crystal & symmetry & system & theory & remark & result \\
\hline
PtSnMoSe6 & R3 & sheet, 1 layer & PET-OMAD-S (machine-learned potential) & doubtful: it includes the strain energy of another functional's geometry & formation enthalpy -0.28 eV atom⁻¹ \\
Pb4S3Se & R-3m & (10-10) surface, 3.7 Å film & DFT (PBE) & - & ionization energy 4.57 eV \\
Ge$_2$N$_2$O & No. 8 & neutral nitrogen vacancy, 30-atom cell & PBE0 & doubtful & calculated widest DOS gap near the Fermi level E$_F$ 1.811 eV \\
K$_3$TeH & No. 221 & - & PBE0 & - & calculated electronic band gap 4.65 eV \\
delafossite PdCoO$_2$ & No. 166 & - & DFT (PBEsol) & doubtful & DOS near E$_F$ (about ±0.2 eV) 0.154 states/eV per atom \\
Hf$_2$TiSnO$_8$ & No. 3 & - & MACE-MPA-0 (machine-learned potential) & - & shear modulus (VRH average) 46.65 GPa; isotropic Young's modulus in the Voigt–Reuss–Hill (VRH) scheme 127.8 GPa; highest Γ-point phonon frequency of the simulation cell 743.6 cm^-1; E$_{mix}$ (ref. HfTiO$_4$ and HfSnO$_4$, both P2/c) 13.50 meV atom⁻¹; Poisson's ratio (Voigt–Reuss–Hill average) 0.370; polycrystalline longitudinal elastic wave velocity v$_l$ 5.839 km/s \\
Fe2Ni & P-3m1 & (0001) surface, 4.9 Å film & DFT (PBE) & - & mean nearest-neighbour (NN) spacing 2.362 Å; geometric slab thickness excluding atomic radii 3.685 Å; minimum interatomic distance 2.343 Å \\
FeCo$_2$Pd$_2$ & No. 12 & (100) surface, 10.9 Å film & DFT (PBEsol) & - & work function 4.88 eV \\
TeSe5 & C2 & Sb substituting for Se (site 3 of 3), 5% Sb & PBE+D3 & - & calculated ε(lowest unoccupied) − ε(highest occupied) 0.000 eV \\
Sr2HfTiO6 & I4/m & (100) surface, 8.5 Å film & DFT (PBE) & - & EA 3.08 eV \\
CaBeZnGe$_2$ & No. 129 & - & DFT (PBE) & - & DOS near E$_F$ (about ±0.2 eV) 0.176 states/eV per atom \\
HfTe$_3$ (hafnium tritelluride) & - & neutral tellurium vacancy (next to 4 Hf) in a sheet, 32-atom cell, Hf-rich & DFT (PBE) & doubtful: it includes the strain energy of another functional's geometry & ΔE$_f$ 1.33 eV \\